{"formula": "clean Si(001)-(2×1)", "case": "reaction Ga (second layer) + Si (top layer) → Ga (top layer) + Si (second layer) (direct exchange between the top two layers; the two bonded atoms swap places directly, with no adatom or vacancy to help), in-plane supercell area 2.36 nm²", "xc": "HSE06-D3(BJ)//r2SCAN+rVV10", "remark": "not checked against measurements; a bare dimer is flat rather than buckled in some state; its electronic state is in doubt", "reaction energy [eV]": -0.57, "reaction energy (to the product, at the best site found) [eV]": -0.65}
{"formula": "the reaction CH3CH2OH* → CH3CHOH* + H* on Mo(110) precovered with 1.8 CH2CHCHCH2 per nm²", "case": "1.12 nm² cell", "xc": "RPBE//rev-vdW-DF2", "remark": "not checked against measurements", "reaction energy (each species adsorbed separately) [eV]": -0.16}